Simulation summary

With HSE, we obtain for the La_Sr defect in SrAuSbSe3 (P21/m) (1 in 4) a mean density of states in a window of roughly ±0.4 eV centred on EF of 0.105 states/eV per atom. Calculations on PdNb2S6 (C2/m) with r2SCAN+D3(BJ) yield an a of 11.81 Å, a lattice parameter b of 3.274 Å and a unit-cell parameter c of 9.942 Å.